{"compound": "magnesium germanium nitride", "space_group": "P3m1", "system": "(11-20) surface, 9.7 Å film", "method": "PBE+D3", "remark": "doubtful: it includes the strain energy of another functional's geometry", "E_surf [J/m²]": 1.37}
{"compound": "TaNbN2", "space_group": "Cmc2_1", "system": "(1 1 0) surface, 12.3 Å film", "method": "r2SCAN meta-GGA", "average nearest-neighbour interatomic distance [angstrom]": 2.151, "separation of the film's two opposite outermost atomic planes [angstrom]": 11.25, "minimum distance between any two atoms [angstrom]": 1.983}
{"compound": "Se", "space_group": "P3121", "system": "S substituting for Se, 1 in 27", "method": "revPBE+D3(BJ)", "remark": "doubtful: it includes the strain energy of another functional's geometry", "substitution energy E_sub [eV]": -0.06}
{"compound": "Sc2InGaAl2N6", "space_group": "Amm2", "method": "DFT-LDA", "remark": "doubtful: it includes the strain energy of another functional's geometry", "excess enthalpy over a mechanical mixture of I4mm ScInAlN3 and I4mm ScGaAlN3 [meV per atom]": 16.08}
{"compound": "MgAlB4", "space_group": "Immm", "system": "(1 0 0) surface, 9.1 Å film", "method": "r2SCAN+D3(BJ)", "remark": "doubtful: it includes the strain energy of another functional's geometry", "E_surf [J/m²]": 3.01}
{"compound": "W2Se3Te", "space_group": "P-3m1", "system": "Cl substituting for Se (site 1 of 3), 1 in 18", "method": "PBE+D3(BJ)", "substitution energy E_sub [eV]": 1.14}
{"compound": "GeSi2C2Sn", "space_group": "P3m1", "system": "B_C (site 1 of 4), 1 in 12", "method": "r2SCAN+rVV10", "N(E) within ~0.4 eV of EF [states/eV per atom]": 0.072}
{"compound": "ZrS", "space_group": "P63/mmc", "system": "(10-10) surface, 11.6 Å film", "method": "r2SCAN meta-GGA", "N(E) within ~0.2 eV of EF [states/eV per atom]": 0.474}